First-principles data

According to r2SCAN+rVV10 with HSE06 band edges, In on Sn's site in SnPO3F (P21/c) has a (+/0) thermodynamic transition level above the valence band edge of 1.37 eV, a (+/0) thermodynamic transition level below the conduction band edge of 3.08 eV, a (0/−) thermodynamic transition level above the valence band edge of 1.90 eV and a (0/−) thermodynamic transition level below the conduction band edge of 2.55 eV.